{"formula": "HgAu2O4", "sg": "I41/a", "xc": "Meep, on r²SCAN+rVV10 with the gap of HSE06", "metalens zone efficiency at 633 nm [%]": 75}
{"formula": "ZnBeTe₂", "sg": "I-42d", "xc": "Meep, on r²SCAN with the gap of HSE06", "metalens zone efficiency at 633 nm [%]": 79}